DFT results

## reaction Al(C2H5)Cl2* → AlCl2* + C2H5* on Al-terminated D0₂₃-ZrAl3(110)
r2SCAN+rVV10//rev-vdW-DF2 results
remark: this method puts whole depositions too far uphill
energy of reaction with all species adsorbed separately: 0.37 eV

## the reaction Ir(C2H4)2(Cp)* → Ir(C2H4)2* + (Cp)* on Ir(100)
r2SCAN+rVV10//rev-vdW-DF2 results
remark: this method puts whole depositions too far uphill; a bond is so stretched that an adsorbate may be little more than its pieces
energy of reaction with all species adsorbed separately: -4.46 eV

## surface dissociation step CH3CCH* + * → CH2CCH* + H* on Co/Si-terminated CoSi2(110)
optB88-vdW//rev-vdW-DF2 results
remark: not checked against measurements
energy of reaction with all species adsorbed separately: 0.52 eV

## otherwise clean Si(001)-2×1, with one Ge atom just under the site, reaction GeH3* → GeH2* + H* (decomposition of an adsorbed fragment; the group's H moves to a surface Si atom that is two bonds from its site) at the two atoms of one dimer (Si-GeH3 and Si-H), 2.36 nm² cell
RPBE//r2SCAN+rVV10 results
remark: not checked against measurements
reaction energy (negative = exothermic): 0.62 eV
reaction energy to the product, at the best site found: -0.92 eV

## reaction Me-amd* → CH3CNCH3* + CH3N* on Al-terminated NiAl(100), Me-amd: N,N'-dimethylacetamidinate
optB88-vdW//rev-vdW-DF2 results
remark: not checked against measurements
energy of reaction with all species adsorbed separately: -0.37 eV

## the reaction SiH3Cl* → SiH2Cl* + H* on Si-terminated tetragonal MoSi2(112) precovered with 3.6 (Cp) per nm², 1.65 nm² cell
rev-vdW-DF2 results
remark: not checked against measurements; the search may have missed a lower arrangement of the layer
energy of reaction with all species adsorbed separately: 0.02 eV

## Si(110), with one H on each top Si atom, etch step (*Si)(*SiH)SiF2 + HF(g) + HF(g) → (*Si)SiF3 + *SiH2 + HF(g) (HF breaking the Si-Si chain bond, with a second HF as the proton's relay; once the site has reacted with 1 HF), 1.25 nm² cell
HSE06-D3(BJ)//r2SCAN+rVV10 results
remark: not checked against measurements; other bonds change too
E(separated products) − E(separated reactants): -0.55 eV
adsorbed product complex energy with respect to the isolated reactants: -0.82 eV
desorption energy of the gas-phase product: 0.26 eV

## surface dissociation step CH3F* + * → CH3* + F* on Hf/N-terminated HfN(100)
rev-vdW-DF2 results
remark: not checked against measurements
energy of reaction with all species adsorbed separately: -3.09 eV

## mono-H-terminated Ge(111), one H per top-layer Ge, etch step (*Ge)GeHCl2 + H(g) → *Ge• + GeH2Cl2(g) (H• breaking the last Ge-Ge back bond), surface area of 1.25 nm² per cell
RPBE//r2SCAN+rVV10 results
remark: not checked against measurements; its electronic state is in doubt
E_rxn, isolated reactants to isolated products: -1.71 eV

## surface dissociation step H2O* + * → OH* + H* on Al/Ru-terminated RuAl(110)
rev-vdW-DF2 results
remark: not checked against measurements
energy of reaction with all species adsorbed separately: -0.92 eV

## reaction Ni(CH2CHCH2)(Cp)* + H* → Ni(Cp)* + CH3CHCH2* on Ni/Si-terminated NiSi(010) (axes b < a < c)
r2SCAN+rVV10//rev-vdW-DF2 results
remark: this method puts whole depositions too far uphill
energy of reaction with all species adsorbed separately: -1.83 eV

## α-cristobalite SiO2(101) with single silanols (one OH per surface Si) at 4.9 per nm², reaction O-W(NtBu)2(NMe2)* + OH → O-W(NtBu)2(OH)* + NMe2 (ligand's substitution by a radical; following O-H* + W(NtBu)2(NMe2)2 → O-W(NtBu)2(NMe2)* + HNMe2; the grafted W is bonded to one O of the surface), A = 1.63 nm² per surface cell
r2SCAN+rVV10 results
remark: not checked against measurements
energy of reaction between isolated reactants and isolated products: -1.07 eV
reaction energy at the most stable site found, from separated reactants to separated products: -1.17 eV
product-complex energy relative to the separated reactants (products adsorbed, not yet desorbed): -1.75 eV
desorption energy of the gaseous product: 0.68 eV